First-principles data

Crystal	Symmetry	System	experiment	Theory	Result
Fe3AlO6	R3	uniaxial strain ε = -1.6% along [0001]	-	DFT (PBE)	volume per atom 9.7 Å^3/atom
In3PAs2	P3m1	-	-	PET-OMat-S (machine-learned potential)	C44 24.09 GPa; ν (Hill average) 0.271; Vickers hardness predicted by an empirical model 4.179 GPa; aggregate compressional wave velocity VP 4.162 km/s; transverse sound velocity vt of the polycrystalline aggregate 2.332 km/s; θD from the mean sound velocity 252.8 K
zinc telluride	-	uniaxial strain ε = -4.5% along [110]	unstrained ZnTe (F-43m): density = 5.65 g/cm³	DFT (PBE)	ρ_calc 5.556 g/cc; average distance from each atom to its closest neighbor 2.646 Å; min. Te–1NN distance 2.646 Å; longest Te bond length in the first coordination shell 2.670 Å; avg. transverse strain εT 1.192 %
In4Te2SeS	-	ultrathin sheet	-	PBE0@PBE	computed energy gap 2.34 eV